Zn₃MnFe₈O₁₆ (space group P-4m2) by r2SCAN+U -> formation energy per atom -1.7 eV/atom
SrLa₂Te₄ (space group I-42d) by HSE06 -> formation energy per atom -1.9 eV/atom